Calculated properties

| Compound | Space group | Method | Result |
|---|---|---|---|
| intermetallic La₆RuAg₅ | Cmmm | r2SCAN meta-GGA | shear modulus of elasticity 12.3 GPa; Young's modulus E 34.6 GPa; Poisson's ratio ν 0.40; volumetric mass density 7.64 g/cc; K 57.3 GPa; universal anisotropy index (5G_V/GR + KV/KR − 6) 0.10 |
| KAsH₂ | Pmmn | r2SCAN meta-GGA | electron DOS effective mass 0.62 m_e; conduction-band effective DOS at room temperature 1.2e+19 cm^-3; energy separation to the next conduction band 0.00 eV; hole eff. mass 0.72 m_e; DOS effective mass m*_DOS (holes) 0.98 m_e; 300 K effective density of valence-band states NV 2.4e+19 cm^-3 |
| SrMn(CO₃)₂ | R3̄ | r2SCAN+U | mean Mn spin magnetic moment including the spin polarization it induces 5 μ_B |
| Ra3SrS4 | Cmmm | r2SCAN+rVV10 shifted to the HSE06 gap | absorption threshold for vertical transitions at α = 1 μm⁻¹ 3.26 eV; calculated offset of the absorption onset above the band gap 0.07 eV; absorption threshold for vertical transitions at α = 10 μm⁻¹ 3.89 eV; linear absorption coefficient (direct transitions, 589 nm) 0.00 per μm; ideal solar cell efficiency for a 0.5 μm thick absorber with direct absorption only 2.5 % |
| K2Tl2MnCl6 | C2/m | r2SCAN+U+rVV10 | me* 1.70 m_e |
| Y2WC2 | P42/mnm | r2SCAN meta-GGA | average Bader volume of Y 15.7 Å3; average Bader volume of W 19.3 Å3; average Bader volume of C 15.2 Å3 |
| C6H10INO2 | P-1 | r2SCAN+rVV10 | E_form -0.3 eV atom⁻¹ |
| Ag₄B₉Se₉ | P1̄ | HSE06 hybrid DFT | calculated VBM–CBM gap 1.7 eV |